Computed values

PBE+D3 predicts that a (1 0 0)-oriented surface of beta-Ga$_{2}$O$_{3}$ (C2/m) (17.9 Å film) (remark: doubtful: it includes the strain energy of another functional's geometry) has a surface formation energy of 0.72 J/m2.
In experiments on the (110) surface of GaAs (F-43m), the surface energy is 0.86 J/m² (zinc-blende, (110) face). MACE-MPA-0 (machine-learned potential) gives the (110) surface of zinc-blende GaAs (F-43m) (4.1 Å film) a surface formation energy of 0.53 J/m2.
r2SCAN gives an atomically thin sheet of BiSbS$_{3}$ an E$_{vac}$ − E$_{CBM}$ of 5.04 eV.
HSE06@PBE gives a (1 0 0)-oriented surface of t-HfO$_{2}$ (10.7 Å film) an ionization energy of 6.89 eV.
PBE gives a (0001)-oriented surface of AlGaO$_{3}$ (R$\bar{3}$) (8.8 Å film) (remark: doubtful: it includes the strain energy of another functional's geometry) a surface formation energy of 1.29 J/m2.
MACE-MPA-0 (machine-learned potential) predicts that a (10$\bar{1}$0)-oriented surface of VN (P6$_{3}$/mmc) (7.1 Å film) has a surface formation energy of 1.21 J/m2.
PBEsol gives a neutral Si vacancy (site 1 of 2) in ordered Ba$_{0.75}$Sr$_{0.25}$Si$_{2}$ (R32) (24-atom cell) a mean outward NN displacement Δr around the defect of 0.026 Å and a maximum displacement of a host atom from its unrelaxed position of 0.460 Å.
SevenNet-0 (machine-learned potential) predicts that a (0 0 1)-oriented surface of HfNb$_{2}$O$_{6}$ (P4$_{2}$/mnm) (17.9 Å film) has a surface formation energy of 1.04 J/m2.